Computed values

amorphous SiO2 surface with an OH density of 4.1 nm⁻², reaction [C4H10O3P]* + Ru(dmbd)(CO)3 → [C4H10O3P]Ru(dmbd)(CO)2* + CO (Ru(dmbd)(CO)3 = tricarbonyl(2,3-dimethylbutadiene)ruthenium) at a full inhibitor layer of butylphosphonic acid (bound by BuPO3H2 + OH* → PC4H10O3* + H2O; 3.4 per nm²), less one molecule per cell,, surface cell area 1.45 nm², p = 10 Pa by transition-state theory on ωB97M-V//r²SCAN+rVV10 (remark: not checked against measurements; a higher saddle may lie on the way; an unconfirmed saddle; one patch of a glass that a learned potential made; the reference layer relaxed to a lower form; the slab has a lower form; with estimated vibrations) => base-10 logarithm of the per-site net rate in s⁻¹ at 150 °C, assuming no competing reactions -10.6, base-10 logarithm of the per-site net rate in s⁻¹ at 250 °C, assuming no competing reactions -8.8, base-10 logarithm of the per-site net rate in s⁻¹ at 350 °C, assuming no competing reactions -7.5
the aqueous oxidation of the Ge-H bond of Ge(OH)3-H by peracetic acid, 3 further explicit waters, etchant at 1 mol/L, an alternative to the lowest path found, one-step oxidation by ωB97M-V/SMD//B3LYP-D4 (remark: this method missed its lab check; probably too high, as this functional overestimates saddles with a long O-O bond; ωB97M-V's barriers for Ge and SiGe are far above those from measured etch rates) => activation free energy at 25 °C (largest rise from the reactants or any earlier minimum) 147.0 kJ mol⁻¹
H-covered Si(001)-2×1, reaction SiHCl(g) + H* → SiH2Cl* (insertion in a surface bond) at a surface Ge atom next to Ge, cell cross-section 2.36 nm² parallel to the surface by transition-state theory on r²SCAN+rVV10 (remark: not checked against measurements; a lower path may exist) => log₁₀ of the first-order rate constant for reaction from the adsorbed state, in s⁻¹, at 400 °C 12.1
HF-induced splitting of Sn(OH)3-OSn(OH)3 (SnO2 model cluster) at its Sn–O bond under aqueous conditions, 4 additional explicit water molecules, 1 M etchant, pathway in which the metal first binds the incoming group by ωB97M-V/SMD//B3LYP-D4 (remark: this method missed its lab check; the metal has fewer neighbors than in many solids, so may react far more easily than its film; the metal may hold too few waters; ωB97M-V's barriers on metals are below measured ones; forms with a further bridge, which can be much lower, were left out) => activation free energy at 25 °C (largest rise from the reactants or any earlier minimum) 56.2 kJ mol⁻¹, log10 of the Eyring rate constant per bond (s⁻¹) at 25 °C and 1 M etchant 2.9
bare Ru(0001) slab, Si atom (bonded to 3 H and N) of intact adsorbed SiH3(NiPr2), surface concentration Γ = 0.99 nm⁻² by r²SCAN on r²SCAN+rVV10 geometries (remark: at best metastable, as a reacted form is lower; the hole is probably overscreened in this small cell; a charge-transfer final state, so the main line may lie higher) => Bader charge on core-ionised Si, counting the hole's positive charge 2.04 e, adsorbate's uptake of Bader electrons in response to core ionisation (overstates the charge transfer) 0.43
the gas-phase dissociative ionization e⁻ + SiHEt3 → SiHEt2 + C2H5⁺ + 2 e⁻ by PBE0-D3(BJ)//ωB97X-D3(BJ) (remark: not checked against measurements) => thermochemical onset at 0 K 11.69 eV
InGaZnO4 in a low-density amorphous state at 4.75 g/cm³, O atom (bonded to 1 In and 2 Ga at 1.84 to 2.08 Å), melt-quench model no. 6, without defects by r²SCAN with semicore states (remark: such values missed their lab check; a learned potential made the glass) => NQCC C_Q for ¹⁷O 5.72 MHz
Pca2₁ ZrO2 with 6.25% Te on the cation sites, 0 GPa, Zr30Te2O64 quasirandom supercell, single configuration, single domain, 1-axis on the long axis, 3-axis on the polarization vector as defined from cubic fluorite by PBEsol (remark: not checked against measurements) => elastic stiffness constant C11 349 GPa, elastic stiffness constant C22 356 GPa, elastic stiffness constant C33 348 GPa, elastic stiffness constant C23 122 GPa, elastic stiffness constant C13 111 GPa, elastic stiffness constant C12 143 GPa
aqueous Si-Sn scission with F⁻ as the etching species (SiH3-SnH3 cluster for SiGeSn), associative pathway, 3 additional explicit waters, etchant concentration 1 mol/L by r²SCAN-D4/SMD//B3LYP-D4 (remark: this method missed its lab check; no saddle was found, so a constrained structure stands in for it) => relative free energy of TS2 at 25 °C (Si-Sn cleavage, separated reactants taken as zero) 39.3 kJ mol⁻¹, free-energy change at 25 °C on going from the isolated reactants to the third transition state (formation of the Si-O bond) 32.1 kJ mol⁻¹
wurtzite Al0.67Sc0.33N(0001) film sandwiched between N-terminated VN(111) electrodes under short-circuit conditions, thickness = 8 cation planes, lower-concentration cation in ordered zigzag chains, misfit strain applied to the rock-salt VN electrodes, abrupt interfaces and a single domain assumed by LDA on r²SCAN+rVV10 geometries (remark: the same calculation in HSE06 missed its lab check; an electrode reconstructed; sensitive to spin) => n-type Schottky barrier with polarisation pointing away from the interface 1.89 eV, electron Schottky barrier height with polarization pointing toward the interface 1.85 eV, hole Schottky barrier height with polarization pointing away from the interface 0.76 eV, Φp (P pointing toward the interface) 0.80 eV
ligand substitution [Ru(H2O)6]³⁺ + CO3²⁻ → [Ru(HCO3)(OH)(H2O)4]⁺ + H2O in water, ligand, in any protonation state: carbonate by ωB97M-V/SMD//B3LYP-D4 with no outer waters (remark: this method missed its lab check; the method's mean absolute error on like measurements is 8.1 log units) => log₁₀ K_bind (25 °C) 34.6, ΔG° of reaction at 25 °C -197.4 kJ mol⁻¹
cubic BAs (boron arsenide) (space group F-43m), under (111)[11-2] shear, all other stress components relaxed by r²SCAN => normal strain εn across the shear plane at γ = 42% 1.2 %, normal strain εn across the shear plane at γ = 45.5% 1.3 %, normal strain εn across the shear plane at γ = 49% 1.5 %
TaP (space group I41md), free-standing 0.49 nm diameter [100] nanowire, 4 atoms per repeat, as Ta2P2, 300 K, current along the wire by PBEsol + non-self-consistent spin-orbit coupling on rescaled r²SCAN geometries (remark: not checked against measurements) => ballistic conductance at -0.2 eV relative to the Fermi level 2.06 G₀, ballistic conductance at -0.1 eV relative to the Fermi level 2.29 G₀, ballistic conductance at +0.1 eV relative to the Fermi level 0.966 G₀, ballistic conductance at +0.2 eV relative to the Fermi level 1.01 G₀
an S vacancy with added 2 F near the interface of amorphous SiO2 on monolayer MoS2, 1.5 Å into the monolayer MoS2 from interface 1 by HISS (remark: one site in one model; a metastable level in HSE06; the same calculation in HSE06 missed its lab check) => (+2/+1) charge transition level above the VBM of monolayer MoS2 0.32 eV
MoCl2Br3 → MoClBr3 + Cl (gas phase) by PBE0-D3(BJ)//ωB97X-D3(BJ) (remark: not checked against measurements) => bond dissociation energy (BDE) at 0 K 1.84 eV
gas-phase reaction [Ta(OH)5]2 → 2 Ta(OH)5 by a collision-limit estimate on PBE0-D3(BJ) (remark: not checked against measurements) => common logarithm of an upper bound on the high-pressure-limit rate constant in s⁻¹ at 200 °C 6.7, common logarithm of an upper bound on the high-pressure-limit rate constant in s⁻¹ at 300 °C 9.3, common logarithm of an upper bound on the high-pressure-limit rate constant in s⁻¹ at 400 °C 11.1
OH-terminated disordered RuO2 layer on Ru(0001) at 3.8 OH/nm², modelling native ruthenium oxide, reaction Ru(tmm)(CO)3 → Ru(tmm)(CO)2* + CO (Ru(tmm)(CO)3 = tricarbonyl(trimethylenemethane)ruthenium), surface cell area 1.57 nm², p = 10 Pa by transition-state theory on rev-vdW-DF2//r²SCAN+rVV10 (remark: this method missed its lab check on sticking probabilities; its electronic state is in doubt; one patch of a glass that a learned potential made; other bonds change too; with estimated vibrations) => lg of the reactive collision probability at the surface at 250 °C -11.4
the gas-phase dissociative electron attachment e⁻ + MoF5(OH) → MoF5 + OH⁻ by CCSD(T)//ωB97X-D3(BJ) (remark: not checked against measurements; some of this molecule's thresholds have a large triples correction) => thermochemical onset at 0 K 1.09 eV
In-Ga-Zn oxide (amorphous, 4:2:3 metal atomic ratio), In atom (bonded to 4 O; to 5 O without the defect; 2.03 Å from the defect) at an O vacancy holding one H (charge -1; as H on metal; the missing O was bonded to 1 In, 1 Ga and 2 Zn; nearest metals Zn at 1.6 Å, In at 2.0 Å, In at 2.2 Å, Zn at 2.3 Å and Ga at 3.0 Å) by r²SCAN (remark: not checked against measurements; a learned potential made the glass; it may ionize in a larger cell; metals trap two of the electrons, and in HSE06 such forms are almost never as stable as charge +1; without the cell's charged background, about 0.2 eV higher per unit of positive charge; with the core hole its sign may differ) => In 1s binding energy shift in the initial-state approximation, relative to the In mean in the pristine film 0.27 eV, initial-state indium 1s core-electron binding energy minus that of the same atom without the defect 0.37 eV
NH2/NH-terminated β-Si3N4(0001) (6.0 NH2 nm⁻², 6.0 NH nm⁻²), band of the bend of NH bonded to two Si (the lower in wavenumber of 2 such; one mode per cell) at the reacting site before the step N-H* + SiMe2(NMe2)2 → N-SiMe2(NMe2)* + HNMe2, cell covering 1.5 square nanometres by r²SCAN+rVV10 (remark: not checked against measurements; less sure, as it couples to atoms that were held) => IR intensity per cell from the dynamic dipole normal to the surface 0.1 km/mol
adsorbed SiCl2OC(CH3)(CHC(CH3)(O)) on NiSi2(111) with Si termination by rev-vdW-DF2 => shortest O–Si bond length between adsorbate and surface 1.69 Å, shortest C–Si bond length between adsorbate and surface 2.00 Å, shortest Si_ads–Si_surf distance 2.35 Å, longest intra-adsorbate C-C bond length 1.53 Å, longest C-O bond length in the adsorbate 1.45 Å, d(O–Si) in the adsorbate 1.64 Å
tetragonal Pd5ZnP (space group P4/mmm), r2SCAN-relaxed structure by r²SCAN + Boltzmann transport with a constant mean free path (remark: not checked against measurements) => transverse orbital magnetoresistance Δρ/ρ at Bλ = 100 T nm (averaged over three axes) 1.1 %, transverse orbital magnetoresistance Δρ/ρ at Bλ = 1000 T nm (averaged over three axes) 34 %, ordinary (orbital) longitudinal magnetoresistance averaged over three axes at a field–mean-free-path product of 100 T nm 0.41 %, ordinary (orbital) longitudinal magnetoresistance averaged over three axes at a field–mean-free-path product of 1000 T nm 11 %
amorphous In2O3, O atom (bonded to 4 In at 2.10 to 2.21 Å), melt-quench model no. 1, without defects by LAK on r²SCAN geometries (remark: such values missed their lab check; a learned potential made the glass) => NQCC C_Q for ¹⁷O 1.97 MHz
gas-phase dissociative electron attachment e⁻ + BCl(NMe3) → B(NMe3) + Cl⁻ by ωB97M-V//ωB97X-D3(BJ) (remark: not checked against measurements) => thermochemical onset at 0 K 1.36 eV